Calculations on an Ir-for-N substitution in cubic TiN (Fm-3m) (Δμ_i ≤ 0 and vacancy E_f ≥ 0 as the only bounds on the rich limits, no limits from other compounds) with optB86b-vdW on r²SCAN geometries (remark: not checked against measurements) yield a solution energy of Ir under Ti-rich conditions, relative to bulk Ir of 4.81 eV and a solution energy of Ir under N-rich conditions, relative to bulk Ir of 7.32 eV. Calculations on Li on Al's site in wurtzite AlN (P63mc) (charge +1, spin 3/2, about C3v symmetry, nucleus: Al with 4 N at 1.87 to 1.92 Å, 1.92 Å from the atom with the most spin, mean of 3 alike) with HSE (remark: the isotropic part lacks core polarization) yield a ²⁷Al principal hyperfine constant A_ii (smallest in magnitude) of -6.78 MHz, a principal ²⁷Al hyperfine coupling of second-largest magnitude of -8.65 MHz and a principal ²⁷Al hyperfine coupling of largest magnitude of -8.76 MHz. With HSE06 on r²SCAN geometries, we obtain for an O atom (bonded to 1 In and 2 Ga; 2.87 Å from the defect) at an O vacancy holding one H (charge +1; as H on metal; the missing O was bonded to 1 In, 1 Ga and 1 Zn; nearest metals Ga at 1.9 Å, In at 2.1 Å, Zn at 2.2 Å, Ga at 3.5 Å and Zn at 3.6 Å) in amorphous In-Ga-Zn oxide (In:Ga:Zn = 1:4:1) (remark: such values missed their lab check; a learned potential made the glass) an oxygen-17 quadrupolar coupling C_Q of 6.93 MHz. Calculations on the reaction ZrBr* + F* + HBr(g) → ZrBr2* + HF(g) at the added Zr atom (originally bonded to 6 F) on β-ZrF4(100) with one ZrF4 adunit (1.54 nm^2 surface supercell) with RPBE//r²SCAN+rVV10 (remark: not checked against measurements) yield a ligand uptake energy (negative = exothermic) of 0.94 eV. Calculations on a doubly H-occupied O vacancy in amorphous gallium zinc oxide (Ga/Zn = 1/5) (averaged over sites) with HSE06 + transition-state theory with r²SCAN prefactors (remark: a learned potential made the glass; not checked against measurements) yield a log10 of the lowest-barrier hop rate per second, two H on metals → H2, charge 0, 100 °C of -12.9, a log10 of the lowest-barrier hop rate per second, two H on metals → H2, charge 0, 250 °C of -5.2 and a log10 of the lowest-barrier hop rate per second, two H on metals → H2, charge 0, 400 °C of -0.9. Calculations on the reaction Ni* + Htfac(g) → Ni(tfac)* + H* (on O) (tfac = trifluoroacetylacetonate) at a top Ni atom (originally bonded to 5 O) on bare NiO(100) (1.38 nm² cell) with HSE06-D3(BJ)//r²SCAN+rVV10 (remark: not checked against measurements) yield a ligand uptake energy (negative = exothermic) of -1.42 eV. With r²SCAN, we obtain for a C-for-O substitution complexed with a C-for-O substitution in orthorhombic HfO2 (Pca21) (charge +4, at a 4-fold site of O, C1 symmetry, local vibrational mode: the 2nd highest of 4) (remark: its lab check passed, but had no case like this) a ν_harm of 1089 cm^-1 and a harmonic LVM frequency ω of the doubly ¹³C-labeled defect (both ¹²C replaced) of 1057 cm^-1. With HISS, we obtain for an interstitial H atom complexed with the O self-interstitial in β-Ga2O3 (C2/m) (net spin moment: 0 μB for charge +1, 1 μB for charge 0) (remark: a lower electronic state was found; one charge is never the lowest (negative U); one vibration describes it poorly; from an extrapolated curve; such barriers missed their lab check, and real ones can be far lower) a height of the crossing point above the initial-state minimum in the configuration coordinate diagram, electron capture at q = +1 of 0.90 eV and a Marcus electron-capture barrier, q = +1 of 0.57 eV.